Within r2SCAN meta-GGA, Sc2ZrCu3 (space group Cmmm) is found to have a distance between the nearest scandium and copper atoms of 2.80 angstrom and a distance between the nearest zirconium and copper atoms of 2.81 angstrom.